Computed values

Crystal  Space group  Case  Method  Volume [Å³/atom]
Tl2HgS2  Ibam  no spin  r2SCAN+rVV10  28.2
Sr4Co3O9  Imm2  -  r2SCAN+U  12.7
TiWGeC  P63mc  -  r²SCAN  13.2
K3AlC6  Pm-3m  -  r²SCAN  18.2